Computed values

MgZnSe2 in P-4m2, interstitial P, an ordered alloy by DD-RSH-CAM -> P–Se nearest-neighbour bond length for charge +1 2.29 angstrom, P–Se nearest-neighbour bond length for charge 0 2.21 angstrom, P–Zn nearest-neighbour bond length for charge -1 2.27 angstrom